crystal  space group  case  theory  result
Sc$_{6}$N$_{5}$ (scandium nitride)  C2/m, No. 12  -  r²SCAN  D(E$_{F}$) 0.20 per eV per atom
Rh2O3(II)-type chromia  -  -  r²SCAN+U shifted to the HSE06 gap  threshold energy for direct absorption of 1 per micrometer 4.54 eV; computed optical absorption onset relative to E$_{g}$ 0.04 eV; threshold energy for direct absorption of 10 per micrometer 4.71 eV; 589 nm absorption coefficient due to k-conserving transitions 0.00 per μm; limiting efficiency of a 0.5-micrometre-thick solar cell based on the direct absorption spectrum 0.0 %
Pd$_{6}$ZnSb$_{2}$ (palladium zinc antimonide)  P$\bar{6}$2m, No. 189  -  r²SCAN  density of states at the Fermi energy including spin-orbit interaction 0.31 per eV per atom
PTeZr$_{2}$  P6$_{3}$/mmc, No. 194  -  r²SCAN  V/N 21.6 Å³ per atom
PdCrF$_{6}$ (palladium chromium fluoride)  R$\bar{3}$, No. 148  -  r²SCAN+U shifted to the HSE06 gap  computed optical absorption onset relative to E$_{g}$ 0.04 eV; threshold energy for direct absorption of 10 per micrometer 2.57 eV; 589 nm absorption coefficient due to k-conserving transitions 0.00 per μm; limiting efficiency of a 0.5-micrometre-thick solar cell based on the direct absorption spectrum 13.7 %
Zr5FeSb3  P63/mcm  -  r²SCAN  mean Bader effective charge Q$_{B}$ of Zr 1.13 e; mean Bader effective charge Q$_{B}$ of Fe -1.02 e; mean Bader effective charge Q$_{B}$ of Sb -1.55 e
Y-Rh-Zn compound Y$_{3}$Rh$_{7}$Zn$_{2}$  R$\bar{3}$m, No. 166  -  r²SCAN  abs. cross section per particle volume (small sphere in water, 400–700 nm) 14 μm²/μm³; abs. cross section per particle volume (small sphere in water, 700–1350 nm) 3.3 μm²/μm³
C$_{5}$H$_{8}$N$_{6}$OS$_{2}$  P$\bar{1}$, No. 2  -  r²SCAN+rVV10  principal component of the electric field gradient at the oxygen site -14.5 ×10²¹ V/m²; oxygen electric field gradient (EFG) asymmetry parameter 0.40; magnitude of C$_{Q}$(O) 8.97 MHz; highest nuclear quadrupole resonance frequency of oxygen 2.61 MHz
Np$_{6}$PuO$_{12}$ (neptunium plutonium oxide)  R$\bar{3}$, No. 148  -  r²SCAN  heat of formation -3.55 eV atom⁻¹
La2Pd3SnGe4  P-4m2  119Sn Mössbauer spectrum  r²SCAN  Sn Mössbauer isomer shift with respect to CaSnO$_{3}$ or SnO$_{2}$ 1.90 mm/s; quadrupole splitting (QS) at the Sn site 0.92 mm/s; principal component of the electric field gradient at the tin site -11.1 ×10²¹ V/m²; tin electric field gradient (EFG) asymmetry parameter 0.00
Bi$_{2}$NPSr$_{6}$  P2$_{1}$/c, No. 14  -  r²SCAN+rVV10  effective electron mass along c* 0.11 mₑ; electron effective mass along [010] 0.15 mₑ; electron m* (∥ a) 0.18 mₑ
La$_{6}$YTe$_{8}$ (lanthanum yttrium telluride)  Fm$\bar{3}$m, No. 225  -  r²SCAN+rVV10  heat of formation -1.82 eV atom⁻¹